DFT results

crystal	space group	system	theory	theoretical minimum direct band gap [eV]
strontium tungstate (SrWO4)	Cmc2_1	(010)-oriented surface, slab thickness = 14.5 Å	mBEEF	2.868
strontium zirconium oxide (SrZrO3)	C2/c	(001)-oriented surface, slab thickness = 11.1 Å	MS-B86bl	3.601
InCdSbSe (11-20)	R3m	slab thickness = 6.7 Å	HSEsol	1.645
AgAsS	Pnma	-	LAK	0.413
strontium metavanadate (SrV2O6)	C2/m	(010)-oriented surface, slab thickness = 7.3 Å	HISS+SOC	4.788
Al2GaInN4 (010)	C2/m	slab thickness = 6.0 Å	HSE06 hybrid DFT	0.642
BaZnO2	Pna21	(010) surface, 7.3 Å film	r2SCAN+D3(BJ)	2.573
Zn3CdS2Se2 (010)	Cm	slab thickness = 5.9 Å	r2SCAN meta-GGA	2.428